| Compound | Space group | Case | Functional | Remark | Energy relative to the Imm2 order [meV/atom] |
|---|---|---|---|---|---|
| LaLuAl2O6 | Pmma | Pmma order with 67% unlike pairs | hybrid DFT (HSE06) | doubtful: it includes the strain energy of another functional's geometry | 12.72 |
| Ga3P2As | Cc | - | DFT-PBEsol | - | -0.513 |
| NbTaCN | Pmn21 | - | SevenNet-l3i5 (machine-learned potential) | - | -0.220 |
| Al2ScGaO6 | Pmma | Pmma ordering, 33% unlike pairs | DFT (LDA) | doubtful: it includes the strain energy of another functional's geometry | -4.034 |
| ZnHgMgTe3 | C222 | - | DFT-PBE | doubtful: it includes the strain energy of another functional's geometry | 0.522 |
| AlGa2As3 | Cm | - | DFT (LDA) | doubtful: it includes the strain energy of another functional's geometry | -0.283 |
| Zn2CdSe3 | Cm | Cm ordered phase | DFT-PBE | - | 8.318 |
| Zn2MgS3 | Cm | Cm ordered phase | DFT (LDA) | - | 4.329 |
| SnZrPb2O6 | Amm2 | - | AM05 | doubtful: it includes the strain energy of another functional's geometry | 15.78 |
| Al3P2As | Cc | - | r2SCAN+rVV10 | doubtful: it includes the strain energy of another functional's geometry | -0.361 |
| Zn3S2Se | Cc | - | PET-OMAD-S (machine-learned potential) | - | -0.309 |
| SnGe2SiO8 | Pmmm | - | PBEsol+D3(BJ) | doubtful: it includes the strain energy of another functional's geometry | 11.35 |
| TaWTiC3 | C2/m | - | PW91 | doubtful: it includes the strain energy of another functional's geometry | 3.482 |
| Al2GaSb3 | Cm | Cm ordered phase | r2SCAN0 | doubtful: it includes the strain energy of another functional's geometry | 0.175 |
| Ga3AsSb2 | Cm | Cm ordered phase | HSE06+D3(BJ) | doubtful: it includes the strain energy of another functional's geometry | -0.007 |
| In3AsSb2 | Cm | Cm ordered phase | SevenNet-l3i5 (machine-learned potential) | - | 0.000 |
| Ga3PAs2 | Cm | - | GFN1-xTB (tight binding) | - | 0.865 |
| Cd2PbS3 | P1 | - | MACE-MPA-0 (machine-learned potential) | doubtful: the cells may differ in a second way, such as a distortion that only some of them made, so their differences needn't come from the stated change | 0.338 |
| Pb3S2Se | Cmmm | - | PET-OMAD-S (machine-learned potential) | doubtful | 0.829 |
| Zr2SrBaO6 | P4/mmm | P4/mmm ordering, 33% unlike pairs | PW91 | doubtful: it includes the strain energy of another functional's geometry | 9.420 |
| ordered Ta0.75Nb0.25N | Pmm2 | - | DFT-PBE | doubtful: it includes the strain energy of another functional's geometry | 0.513 |
| Cd3SSe2 | Cm | - | Stillinger-Weber (force field) | - | 1.254 |
| NbTaTiN3 | C2/m | - | DFT-PBEsol | doubtful: it includes the strain energy of another functional's geometry | 0.720 |
| Al2GaSc2Sb5 | Cc | - | DFT (LDA) | doubtful: it includes the strain energy of another functional's geometry | 2.632 |
| InScAlN3 | C2/m | C2 ordering, 57% unlike pairs | DFT-PBE | doubtful: it includes the strain energy of another functional's geometry | -14.33 |
| Zn2MgO3 | Cm | - | DFT-PBEsol | - | 0.711 |
| GeSc2Se2Te2 | P1 | - | DFT-PBE | doubtful: it includes the strain energy of another functional's geometry | 28.91 |
| Ti2SrBaO6 | Amm2 | - | DFT-PBE | - | -5.184 |
| GaIn2As3 | Cc | - | PBEsol+D3(BJ) | - | -2.592 |
| Pb2SrBaO6 | Pmma | Pmma ordering, 67% unlike pairs | PBEsol+D3(BJ) | doubtful: it includes the strain energy of another functional's geometry | 3.624 |
| Sn2SiGeO8 | Pmmm | - | DFT (LDA) | doubtful: it includes the strain energy of another functional's geometry | 20.56 |